Simulation summary

According to r2SCAN+rVV10, a free-standing (111) slab of cubic (Fm-3m) ZrO2 with 5 cation layers (biaxial strain +3%, clean termination, constrained to the original symmetry) (remark: not checked against measurements) has an in-plane stress along the cell's 7.40 Å edge (of the equally strained bulk crystal, positive if tensile) of 8.56 GPa, an in-plane stress perpendicular to the cell's 7.40 Å edge (of the equally strained bulk crystal, positive if tensile) of 8.57 GPa and an in-plane shear stress magnitude along the cell's 7.40 Å edge (of the equally strained bulk crystal) of 0.01 GPa.